Calculated properties

GeScInTe4 [I-4m2, No. 119] | LDA | volume 28.7 Å^3/atom
NaAuC2N2 [R-3, No. 148] | PBE | D_calc 4.076 g cm⁻³ | mean nearest-neighbor separation 1.539 Å | cell length a 6.709 Å | lattice parameter c 25.59 Å | ⟨d⟩ from the Na site to its 6 NNs 2.595 Å
In4PAs3 [Pc, No. 7] | PBEsol | ⟨d⟩ from the In site to its 4 NNs 2.615 Å
ilmenite cadmium metastannate [R-3, No. 148] | MACE-MPA-0 (machine-learned potential) | volume 13.5 Å^3/atom